DFT results

| Formula | Case | Theory | Remark | Quadrupole coupling C_Q of ¹⁷O [MHz] |
|---|---|---|---|---|
| InGaZnO4 (amorphous, quench rate = 3 K/ps) | O atom (bonded to 2 In and 2 Ga at 1.91 to 2.42 Å), defect-free, quenched sample 3 | r2SCAN with semicore states | such values missed their lab check; a learned potential made the glass | -4.03 |
| amorphous InGaZnO_x (In/Ga/Zn molar ratio 3/1/1) | O atom (bonded to 2 In and 1 Ga; 3.99 Å from the defect) at interstitial H (charge +1; as a hydroxyl; nearest metals In at 2.5 Å, Ga at 2.6 Å, In at 2.7 Å, In at 2.7 Å and In at 2.8 Å) | HSE06 on r2SCAN geometries | such values missed their lab check; a learned potential made the glass | 3.28 |